Simulation summary

We ran r²SCAN on the (100) surface of C15 TaCo2 [Fd-3m] (ending in half a plane of Ta over 2 Co) and found that its γ_surf is 3.01 J/m^2.
When the (010) surface plane of C4H6ClCuN10 [P2/c, #13] (outermost layer Cl, subsurface a half-occupied layer of H and 2 C) is calculated with r2SCAN+rVV10, the γ_surf is 0.19 J/m^2.
When the (111) surface of PdF2 [Pa-3] (ending in 3 F over F) is calculated with r²SCAN, the γ_surf is 0.74 J/m^2.
When the (0001) surface plane of InTi2N [P6_3/mmc, #194] (outermost layer a half-occupied layer of In, subsurface Ti) is calculated with r²SCAN, the γ_surf is 1.82 J/m^2.
When the (111) surface plane of antifluorite Be2C (outermost layer Be, subsurface C) is calculated with r²SCAN, the γ_surf is 1.52 J/m^2.
We ran r²SCAN on the (201) surface of Ta2CrB2 [P4/mbm] (ending in B over Ta) and found that its γ_surf is 3.53 J/m^2.
When the (130) surface of BaBiO2I [Cmcm] (ending in BaBiO2I over BaBiO2I) is calculated with r²SCAN, the γ_surf is 0.36 J/m^2.
When the (001) surface plane of scheelite WCaO4 (outermost layer 2 O, subsurface CaW) is calculated with r²SCAN, the γ_surf is 0.59 J/m^2.